Simulation summary

Q: What does GGA-PBEsol give for a neutral vacancy on the tellurium sublattice (site 2 of 5) in MgHg<sub>4</sub>Te<sub>5</sub> (Cm, monoclinic) (30-atom cell, from the pure elements)?
A: The E<sub>f</sub> is 1.43 eV.

Task: estimate the GGA-PBEsol result for a neutral vacancy on the copper sublattice in Au<sub>4</sub>Cu (C2/m, monoclinic) (30-atom cell, Au-rich).
Answer: E<sub>f</sub> 0.65 eV

Q: What does r²SCAN give for neutral interstitial carbon in Hf<sub>3</sub>Ti<sub>2</sub>W<sub>3</sub>C<sub>4</sub> (P3m1, trigonal) (48-atom cell, from the pure elements)?
A: The E<sub>f</sub> is -2.72 eV.

Q: What does r²SCAN give for a neutral F interstitial in Ag5InF8 (I-4) (28-atom cell, from the pure elements)?
A: The E<sub>f</sub> is -0.64 eV.

Q: What does r²SCAN give for a neutral vacancy on the nitrogen sublattice (next to 6 Zr) in Zr<sub>2</sub>VCN<sub>2</sub> (P3m1, trigonal) (24-atom cell, from the pure elements) (remark: doubtful: the cells may be in different spin or electronic states, so their differences needn't come from the stated change)?
A: The E<sub>f</sub> is 3.46 eV.

Task: estimate the vdW-DF2 result for a neutral Pd vacancy (site 3 of 3) in Ba2SrPd4Sn3 (P-4m2) (30-atom cell, from the pure elements) (remark: doubtful: it includes the strain energy of another functional's geometry).
Answer: E<sub>f</sub> 0.77 eV

Q: What does HSE give for a neutral Cu vacancy (next to 4 Al and 8 Pt) in RuPt4Cu2Al (P4/mmm) (32-atom cell, from the pure elements) (remark: doubtful: it includes the strain energy of another functional's geometry)?
A: The E<sub>f</sub> is 1.00 eV.

Q: What does GGA-PBEsol give for neutral interstitial gallium in In<sub>3</sub>Ga<sub>2</sub>P<sub>4</sub>Sb (P1, triclinic) (40-atom cell, from the pure elements) (remark: doubtful)?
A: The E<sub>f</sub> is 2.06 eV.

Q: What does r²SCAN give for a neutral vacancy on the zirconium sublattice (14-fold site) in Zr<sub>6</sub>CoSn<sub>2</sub> (P-62m, hexagonal) (27-atom cell, from the pure elements)?
A: The E<sub>f</sub> is 3.26 eV.

Task: estimate the HSE result for neutral antisite arsenic on the gallium sublattice (next to 2 As and 2 Sb) in Ga<sub>2</sub>Al<sub>2</sub>AsSb<sub>3</sub> (Pmm2, orthorhombic) (32-atom cell, from the pure elements) (remark: doubtful: it includes the strain energy of another functional's geometry).
Answer: E<sub>f</sub> 1.67 eV

Q: What does PET-OMat-S (machine-learned potential) give for a neutral vacancy on the strontium sublattice (11-fold site) in Sr<sub>2</sub>PdGe<sub>2</sub> (C2/m, monoclinic) (30-atom cell, from the pure elements)?
A: The E<sub>f</sub> is 3.00 eV.

Q: What does r2SCAN+rVV10 give for a neutral Pb vacancy in PbSeO4 (P21/c) (24-atom cell, from the pure elements)?
A: The E<sub>f</sub> is 7.11 eV.

Q: What does r2SCAN+rVV10 give for neutral copper at an interstitial site in Ba<sub>2</sub>SrB<sub>2</sub>O<sub>6</sub> (C2/m, monoclinic) (33-atom cell, from the pure elements)?
A: The E<sub>f</sub> is 4.68 eV.

Task: estimate the GGA-PBEsol result for a neutral Sn vacancy (4-fold site) in Sr2AuZn4Sn3 (P-4m2) (30-atom cell, from the pure elements).
Answer: E<sub>f</sub> 1.20 eV

Q: What does r²SCAN give for neutral interstitial oxygen in nickel carbonate (R-3c, rhombohedral) (40-atom cell, from the pure elements) (remark: not the ground state)?
A: The E<sub>f</sub> is 3.64 eV.

Q: What does HSE give for a neutral S vacancy (site 4 of 4) in Cd5HgS4Te2 (P1) (24-atom cell, from the pure elements)?
A: The E<sub>f</sub> is 1.56 eV.

Q: What does PET-MAD-S 1.6 (machine-learned potential) give for neutral antisite selenium on the sulfur sublattice (site 4 of 4) in Cd<sub>2</sub>SSe (R3m, rhombohedral) (48-atom cell, from the pure elements)?
A: The E<sub>f</sub> is 0.11 eV.

Q: What does mBEEF give for a neutral Ca vacancy in SrCaGa4 (F-43m) (48-atom cell, from the pure elements) (remark: doubtful: it includes the strain energy of another functional's geometry)?
A: The E<sub>f</sub> is 1.10 eV.

Q: What does DFT-LDA give for a neutral Ni vacancy (9-fold site) in Sc3Ni2In4 (P-6) (27-atom cell, from the pure elements) (remark: doubtful: it includes the strain energy of another functional's geometry)?
A: The E<sub>f</sub> is 1.73 eV.

Task: estimate the TM result for neutral hydrogen at an interstitial site in In<sub>4</sub>NAs<sub>2</sub>Sb (R3m, rhombohedral) (32-atom cell, from the pure elements) (remark: doubtful: it includes the strain energy of another functional's geometry).
Answer: E<sub>f</sub> -1.39 eV

Q: What does BEEF-vdW give for a neutral Fe vacancy in V2Fe3Ge (P63/mmc) (36-atom cell, from the pure elements) (remark: doubtful: it includes the strain energy of another functional's geometry)?
A: The E<sub>f</sub> is 1.30 eV.

Q: What does MACE-MPA-0 (machine-learned potential) give for a neutral vacancy on the ruthenium sublattice in Ru<sub>2</sub>RhAl<sub>3</sub> (P4/mmm, tetragonal) (24-atom cell, from the pure elements)?
A: The E<sub>f</sub> is 1.32 eV.

Q: What does GGA-PBEsol give for a neutral vacancy on the aluminum sublattice in Ti<sub>5</sub>Ru<sub>4</sub>Al (P4/mmm, tetragonal) (40-atom cell, from the pure elements) (remark: doubtful)?
A: The E<sub>f</sub> is 1.89 eV.

Q: What does mBEEF give for a neutral vacancy on the aluminum sublattice (site 3 of 4) in InAlPSb (Cm, monoclinic) (32-atom cell, from the pure elements) (remark: doubtful: it includes the strain energy of another functional's geometry)?
A: The E<sub>f</sub> is 3.08 eV.

Q: What does HSE give for a neutral vacancy on the oxygen sublattice (site 3 of 3) in SrTiVO<sub>5</sub> (C2/c, monoclinic) (32-atom cell, from the pure elements) (remark: doubtful: it includes the strain energy of another functional's geometry)?
A: The E<sub>f</sub> is 4.34 eV.

Q: What does GGA-PBEsol give for neutral copper at an interstitial site in ScMnF<sub>5</sub> (C2/c, monoclinic) (28-atom cell, from the pure elements)?
A: The E<sub>f</sub> is 2.89 eV.

Task: estimate the r2SCAN+rVV10 result for a neutral Sn-on-Mg antisite (site 1 of 2) in Mg2SnZnO4 (Pm) (32-atom cell, from the pure elements).
Answer: E<sub>f</sub> 4.05 eV

Q: What does r²SCAN give for a neutral O interstitial in ScCu9Al2 (C2/m) (36-atom cell, from the pure elements)?
A: The E<sub>f</sub> is -2.95 eV.

Task: estimate the OFR2 result for a neutral Mg vacancy in Mg2HfIn (P4/mmm) (32-atom cell, from the pure elements) (remark: doubtful: it includes the strain energy of another functional's geometry).
Answer: E<sub>f</sub> 1.58 eV

Task: estimate the MACE-MPA-0 (machine-learned potential) result for neutral interstitial cobalt in Sc<sub>6</sub>CoTe<sub>2</sub> (P-62m, hexagonal) (27-atom cell, from the pure elements).
Answer: E<sub>f</sub> 0.14 eV

Q: What does GGA-PBEsol give for neutral antisite magnesium on the tin sublattice (site 1 of 2) in MgPb<sub>3</sub>Sn<sub>2</sub>Se<sub>6</sub> (P3m1, trigonal) (36-atom cell, from the pure elements)?
A: The E<sub>f</sub> is -1.41 eV.

Task: estimate the r2SCAN+SOC result for neutral antisite gallium on the tantalum sublattice in TaPd<sub>9</sub>Ga<sub>2</sub> (P4/mmm, tetragonal) (48-atom cell, from the pure elements) (remark: doubtful: it includes the strain energy of another functional's geometry).
Answer: E<sub>f</sub> 0.43 eV